DFT results

GGA-PBEsol gives a single Ti adatom at an A step (with a square microfacet) of Rh(111) a first-neighbor distance to Rh at the foot of the step of 2.38 Å, an adatom Bader charge at the step's foot of 1.26 e and a magnitude of the Hirshfeld-partitioned spin moment at the step foot of 0.00 μ_B.